First-principles data

| formula | system | theory | remark | binding energy of the Ti 2p3/2 photoemission line (zero at the Fermi level, calibrated using one measured line) [eV] |
|---|---|---|---|---|
| clean TiN(100) | surface Ti atom (bonded to 5 N, and to O of the adsorbate; 0.1 Å below the adsorbate-free surface's top heavy atom) beside intact adsorbed HCOOH, coverage 0.86 × 10¹⁴ cm⁻² | r2SCAN ΔSCF on r2SCAN+rVV10 geometries | its lab check passed, but had no case like this; its calibration, in a metal, may not carry over; at best metastable, as a reacted form is lower | 454.91 |
| bare (001) surface of C54-TiSi2 | surface Ti atom (bonded to 4 Si, and to 2 O and Ru of the adsorbate; level with the adsorbate-free surface's top heavy atom) beside reacted RuO4 (split into O3Ru (on Si and Ti) and O (on Si and Ti)), coverage 0.64 × 10¹⁴ cm⁻² | RPBE ΔSCF on r2SCAN+rVV10 geometries | its lab check passed, but had no case like this; the thin slab distorts; the surface is metastable, as it has a lower form; its calibration, in a metal, may not carry over; other products may be lower | 454.29 |